Computed values

## Zr3Pd4Bi2As2 (I-42m, No. 121)
GGA-PBEsol results
remark: doubtful
direction-averaged optical dielectric constant: 21.63
orientationally averaged refractive index in the long-wavelength limit: 4.651

## Cs2SrPb2Se4 (C2/m, No. 12), (001) in-plane biaxial strain of -0.5%
GGA-PBEsol results
remark: doubtful
direction-averaged optical dielectric constant: 6.322
orientationally averaged refractive index in the long-wavelength limit: 2.514

## HgGaAlSe4 (I-4)
GGA-PBEsol results
direction-averaged optical dielectric constant: 8.071
orientationally averaged refractive index in the long-wavelength limit: 2.841

## CsRbInGaO4 (I-4, No. 82)
r²SCAN+D4 results
direction-averaged optical dielectric constant: 3.321
orientationally averaged refractive index in the long-wavelength limit: 1.822
optical anisotropy Δn (ne − no): -0.032

## NaRb2TlF6 (R-3, No. 148)
r²SCAN results
direction-averaged optical dielectric constant: 2.194
orientationally averaged refractive index in the long-wavelength limit: 1.481
optical anisotropy Δn (ne − no): -0.002

## Cs2Rb2K3NaS4 (Fmm2)
r²SCAN+D3(BJ)-ATM results
direction-averaged optical dielectric constant: 3.303
orientationally averaged refractive index in the long-wavelength limit: 1.817

## YGaO3 (Pcca, No. 54)
r²SCAN results
direction-averaged optical dielectric constant: 3.846
orientationally averaged refractive index in the long-wavelength limit: 1.961

## SrZnNCl (Cm, No. 8)
GGA-PBEsol results
direction-averaged optical dielectric constant: 5.902
orientationally averaged refractive index in the long-wavelength limit: 2.429

## Be2Zn2Se3S (Cm)
AK13 results
direction-averaged optical dielectric constant: 5.308
orientationally averaged refractive index in the long-wavelength limit: 2.304

## Mg3CdO4 (P3m1, No. 156)
GGA-PBEsol results
remark: doubtful
direction-averaged optical dielectric constant: 3.759
orientation-averaged phonon thermal conductivity at 300 K: 23.04 W m-1 K-1
lattice thermal conductivity perpendicular to the c axis at 300 K: 31.44 W m-1 K-1
lattice thermal conductivity κL along c at 300 K: 6.226 W m-1 K-1
orientation-averaged phonon thermal conductivity at 300 K for isotopically pure material: 24.62 W m-1 K-1
orientationally averaged refractive index in the long-wavelength limit: 1.939

## K2HfCl2I4 (C2/m, No. 12), uniaxially strained by -1.2% along [001]
r²SCAN results
direction-averaged optical dielectric constant: 3.513
orientationally averaged refractive index in the long-wavelength limit: 1.874

## KPbF3 (Pmmn, No. 59)
r²SCAN results
direction-averaged optical dielectric constant: 2.461
orientationally averaged refractive index in the long-wavelength limit: 1.569